Calculated properties

SrTiPt2Ga2 (Imm2) (at 0.5 GPa) was studied in r²SCAN, where its calculated band gap Eg equals 0.00 eV. Within PBE, NbSF2 (P4/mmm) (-4.5% biaxial strain in the (001) plane) is found to have a DOS near EF (about ±0.2 eV) of 0.382 states/eV per atom and an average Fermi velocity of 5.769 10⁵ m/s. Fe5CdO8 (F-43m) was studied in PBE, where its magnetic moment per atom equals 1.00 μB/atom. CuZnS2 (P-6m2) was studied in SevenNet-0 (machine-learned potential) (remark: doubtful: it includes the strain energy of another functional's geometry), where its formation enthalpy equals -0.28 eV atom⁻¹.